Simulation summary

Compound  System  Functional  Remark  Ground-state Zn partial charge from intrinsic atomic orbitals [e]
amorphous SiO2 film on amorphous InGaZnO4  Zn atom (bonded to 5 O at 1.96 to 2.28 Å; 0.3 Å into the amorphous InGaZnO4 from the interface) in a stack  HSE  one small model of the interface  1.55
amorphous Al2O3 on amorphous InGa3Zn2O8  Zn atom (bonded to 3 O at 1.92 to 2.12 Å and 1 Cl at 2.36 Å; bonded to the added Cl; 0.2 Å into the amorphous InGa3Zn2O8 from the interface) at an O vacancy with added Cl (charge +1; 0.8 Å into the amorphous InGa3Zn2O8 from the interface) in a stack  HSE  one small model of the interface  1.52
amorphous Al2O3 film on amorphous InGaZn4O7  Zn atom (bonded to 3 O at 1.86 to 1.92 Å; 1.8 Å from the defect's centre; at the interface) at an O vacancy with added 2 H (charge +4; 0.3 Å into the amorphous InGaZn4O7 from the interface) in a stack  HSE  one small model of the interface; includes a wider rearrangement of the stack; atoms move off their sites; the passivant doesn't stay bonded at the defect  1.50